Calculated properties

Ta2VRu5 (Pbam), Hf substituting for V, 1 in 4 | TASK | density of states within about 0.4 eV of the Fermi energy: 0.496 states/eV per atom
tellurobismuthite (dibismuth tritelluride) | r2SCAN+D3(BJ) | lattice parameter a: 4.393 Å [experiment: a = 4.383, c = 30.487 Å (tellurobismuthite, hexagonal axes)]